Computed values

saddle point for the gas-phase MoO2F2 + N2H4 → MoO2(NH2NH)F + HF protonolysis reaction, reaction path with spin multiplicity 1; ωB97X-D3(BJ); Mo···F separation in the bond undergoing cleavage: 2.32 Å; bond order (Mayer) of the Mo–F bond undergoing cleavage: 0.31; H···N separation in the bond undergoing cleavage: 1.29 Å; bond order (Mayer) of the H–N bond undergoing cleavage: 0.42; interatomic distance R(Mo-N) of the incipient bond: 2.08 Å; Mayer bond order of the developing molybdenum–nitrogen bond: 0.91
the reactant complex of the gas-phase ligand exchange MoOF4 + Al(CH3)2Cl → MoOClF3 + Al(CH3)2F, singlet; ωB97X-V; distance between the Mo and F atoms whose bond is broken in the reaction: 2.01 Å; MBO of the Mo–F bond that breaks in the reaction: 0.44; distance between the Al and Cl atoms whose bond is broken in the reaction: 2.12 Å; MBO of the Al–Cl bond that breaks in the reaction: 1.15; Mo–Cl separation for the bond created by the reaction: 4.39 Å; Mayer bond order (MBO) of the Mo–Cl bond created during the reaction: 0.00
gas-phase reaction MoOF4 + Si(OSiH3)3 → MoOF3 + SiF(OSiH3)3, second reactant: a molecular model of an E′ centre, which is a threefold Si with an unpaired electron; surface modeled: silica; ωB97X-D3(BJ); length of the first reactant's molybdenum–fluorine bond undergoing reaction: 1.84 Å; BO_Mayer(Mo–F) of the reacting bond in reactant 1: 0.90; q(Mo) (Hirshfeld, reactant 1): 1.13 e
gas-phase reaction MoOCl4 + SiF(OSiH3)3 → MoOCl3F + SiCl(OSiH3)3, second reactant: a molecular model of a fluoride; surface modeled: silica; ωB97X-D3(BJ); length of the newly formed Mo–F bond in the first product: 1.85 Å; MBO(Mo–F) for the new bond in the first product: 0.90; Hirshfeld partial charge on the Mo atom of the first product: 0.89 e; interatomic distance R(Si-Cl) of the newly created bond in the second product: 2.06 Å; Mayer bond order of the new Si-Cl bond in the second product: 1.12; q_Hirshfeld(Si) at the reaction site in the second product: 0.57 e